We ran revPBE+D3(BJ) on alpha-Bi₂Mg₃(112̄0) surface (7.1 Å film) (remark: doubtful) and found that its work function is 3.9 eV.

We ran GGA-PBEsol on tetragonal Ti₂HfN₃(1 1 0) surface [I4/mmm] (4.4 Å film) and found that its work function is 2.3 eV.

We ran GGA-PBE on hcp Tc(0001) surface (4.4 Å film) and found that its work function is 4.6 eV. In the lab, Tc (P63/mmc) shows a work function of 4.58 eV (polycrystal).

We ran LDA on orthorhombic SnFeMn₂(1 0 0) surface [Ama2] (6.3 Å film) and found that its work function is 4.8 eV.

We ran HSEsol on a neutral vacant Sb site (VSb) (next to 3 Se and 3 Te) in a sheet of BiSb₃Te₄Se₂ (20-atom cell) (remark: doubtful) and found that its work function is 5.6 eV.

When the (11-20) surface of NiCo2SiGe [P3m1] (7.6 Å film) is calculated with GGA-PBE, the work function is 4.8 eV.

When orthorhombic AlCuAg(1 0 0) surface [Imm2] (7.6 Å film) is calculated with r²SCAN, the work function is 4.2 eV.

We ran r²SCAN on a sheet of rhombohedral GeSb₂Se₂Te₂ [R3m] (2 layers) (remark: doubtful) and found that its work function is 3.8 eV.

We ran GGA-PBEsol on rhombohedral HfTiCN(112̄0) surface [R3m] (4.7 Å film) and found that its work function is 3.6 eV.

We ran GGA-PBEsol on orthorhombic TiZrSi₂(0 1 0) surface [Pmc2₁] (15.4 Å film) and found that its work function is 3.8 eV.

When a sheet of GeIn₂Te₄ is calculated with r²SCAN, the work function is 5.3 eV.

We ran GGA-PBE on a sheet of orthorhombic Nb₂NiS₅ [Cmcm] (2 layers) and found that its work function is 5.5 eV.

When hexagonal Nb₂CN(112̄0) surface [P6̄m2] (7.4 Å film) is calculated with GGA-PBEsol, the work function is 4.0 eV.

We ran r²SCAN on the (11-20) surface of β-MoSi2 [P6222] (8.4 Å film) and found that its work function is 4.4 eV. In experiments on MoSi2 (I4/mmm), the work function is 4.73 eV.

We ran r²SCAN on a (11-20) film of Ta2C (about 8 Å thick) and found that its work function is 3.8 eV.

We ran HSE06+D3(BJ)-ATM on cubic SrSi₂(0 0 1) surface (6.5 Å film) and found that its work function is 3.5 eV.